Computed values

heavily oxygen-doped GaN (P63mc, 6.25% of the nitrogen replaced, 2.7×10²¹ dopant atoms/cm³), neutral dopants in a periodic supercell, undoped r2SCAN lattice parameters, without SOC
functional: HSE06 on r2SCAN geometries
remark: not checked against measurements
energy of the lowest split conduction-band-edge level in the doped crystal relative to the undoped edge: -0.661 eV
Bloch spectral weight of the lowest-lying level of the split CB edge: 88 %
ΔE of the second-lowest split CBM level (doped minus undoped): 1.321 eV
CB-edge spectral weight in the 2nd-lowest split level: 11 %